Calculated properties

Within ωB97X-D3(BJ), gaseous PtH(CH3)2(NH2)(CO) (remark: a species has a lower, rearranged form) is found to have a dipole moment of 1.15 D.
Within scalar-relativistic r2SCAN, an isolated system of one neutral magnesium atom and one neutral germanium atom (lowest state found, positive when the dipole vector (− to +) points toward Ge) is found to have a dipole moment μ at an interatomic distance of 0.2 Å of -0.07 D, a dipole moment μ at an interatomic distance of 0.25 Å of -5.27 D, a dipole moment μ at an interatomic distance of 0.3 Å of -4.10 D, a dipole moment μ at an interatomic distance of 0.35 Å of -1.67 D, a dipole moment μ at an interatomic distance of 0.4 Å of 0.40 D and a dipole moment μ at an interatomic distance of 0.45 Å of 1.20 D.
an isolated system of one neutral manganese atom and one neutral bismuth atom (lowest state found, positive when the dipole vector (− to +) points toward Bi) was studied in scalar-relativistic r2SCAN, where its dipole moment μ at an interatomic distance of 1.4 Å equals -0.03 D, its dipole moment μ at an interatomic distance of 1.5 Å equals -0.41 D, its dipole moment μ at an interatomic distance of 1.6 Å equals -0.78 D, its dipole moment μ at an interatomic distance of 1.8 Å equals -1.87 D, its dipole moment μ at an interatomic distance of 2 Å equals -2.39 D and its dipole moment μ at an interatomic distance of 2.2 Å equals -2.77 D.
an isolated system of one neutral aluminum atom and one neutral xenon atom (lowest state found, positive when the dipole vector (− to +) points toward Xe) was studied in scalar-relativistic r2SCAN, where its dipole moment μ at an interatomic distance of 0.25 Å equals 1.67 D, its dipole moment μ at an interatomic distance of 0.3 Å equals 2.59 D, its dipole moment μ at an interatomic distance of 0.35 Å equals 1.18 D, its dipole moment μ at an interatomic distance of 0.4 Å equals -2.37 D, its dipole moment μ at an interatomic distance of 0.45 Å equals -2.63 D and its dipole moment μ at an interatomic distance of 0.5 Å equals -0.43 D.
Within ωB97X-V, gaseous Mo(HCOO)Cl4 is found to have a dipole moment of 1.85 D.
gaseous ZrOI (name: iodooxozirconium) was studied in ωB97M-V without VV10//ωB97X-D3(BJ), where its dipole moment equals 5.54 D.
an isolated system of one neutral phosphorus atom and one neutral vanadium atom (lowest state found, positive when the dipole vector (− to +) points toward V) was studied in scalar-relativistic r2SCAN, where its dipole moment μ at an interatomic distance of 0.45 Å equals 6.33 D, its dipole moment μ at an interatomic distance of 0.5 Å equals 4.73 D, its dipole moment μ at an interatomic distance of 0.6 Å equals 2.91 D, its dipole moment μ at an interatomic distance of 0.7 Å equals 3.53 D, its dipole moment μ at an interatomic distance of 0.8 Å equals 1.24 D and its dipole moment μ at an interatomic distance of 0.9 Å equals 2.24 D.
Within PBE0-D3(BJ), gaseous Rh(EtCp)(chd) (chd: 1,3-cyclohexadiene) is found to have a dipole moment of 0.51 D, a HOMO level of -5.54 eV, a calculated HOMO-LUMO separation of 5.30 eV, a zero-point vibrational correction of 698.4 kJ/mol, an absolute entropy at 298 K (standard state) of 473 J/(mol K) and a harmonic frequency of the mode with the highest IR intensity of 3025 1/cm.
gaseous InCl2(OPh) (name: dichloro(phenoxo)indium) was studied in ωB97M-V without VV10//ωB97X-D3(BJ), where its dipole moment equals 0.89 D.
gaseous InMe3(CO) was studied in PBE0-D3(BJ), where its dipole moment equals 1.18 D, its HOMO level equals -6.87 eV, its calculated HOMO-LUMO separation equals 5.34 eV, its zero-point vibrational correction equals 293.8 kJ/mol, its absolute entropy at 298 K (standard state) equals 453 J/(mol K) and its harmonic frequency of the mode with the highest IR intensity equals 2261 1/cm.
gaseous Cu(acnac) (acnac: 4-methylamino-3-penten-2-onato) was studied in PBE0-D3(BJ), where its dipole moment equals 2.54 D, its HOMO level equals -5.78 eV, its calculated HOMO-LUMO separation equals 4.91 eV, its zero-point vibrational correction equals 402.4 kJ/mol, its absolute entropy at 298 K (standard state) equals 419 J/(mol K) and its harmonic frequency of the mode with the highest IR intensity equals 1546 1/cm.
gaseous TaCl3(OH)2 was studied in PBE0-D3(BJ), where its dipole moment equals 2.09 D, its HOMO level equals -8.94 eV, its calculated HOMO-LUMO separation equals 5.83 eV, its zero-point vibrational correction equals 80.0 kJ/mol, its absolute entropy at 298 K (standard state) equals 410 J/(mol K) and its harmonic frequency of the mode with the highest IR intensity equals 549 1/cm.